Computed values

FrKI₂ in R3̄m, +3% isotropic strain within the (0001) plane by r2SCAN (remark: without LO-TO splitting) → highest zone-center phonon frequency 96 cm-1
La₂NiTe in R3̄m, in the La₂PtTe lattice by HSE06 (remark: without LO-TO splitting) → highest zone-center phonon frequency 134 cm-1